Calculated properties

LDA run on tetragonal TaNbSe5 in I4mm (remark: doubtful: it includes the strain energy of another functional's geometry) finished: energy of formation = -0.17 eV/atom
MACE-MPA-0 (machine-learned potential) run on rhombohedral Mg4PbSi in R3m finished: volume = 24.2 Å³/atom
LDA run on YGa2N3 in P-3m1, on the lattice of YSc2N3 finished: calculated band gap = 0.79 eV
PBE+D3(BJ) run on hexagonal KPb2PCl2 in P-6m2 finished: elastic constant C13 = 22.97 GPa, elastic constant C33 = 68.14 GPa, elastic constant C44 = 20.21 GPa